First-principles data

KAuTe (space group Pmc2<sub>1</sub>)
functional: DFT (PBE)
net spin moment: 0.00 μ_B/atom

Hg<sub>2</sub>OCl (space group C2/c)
functional: HSE06 hybrid DFT
net spin moment: 0.00 μ_B/atom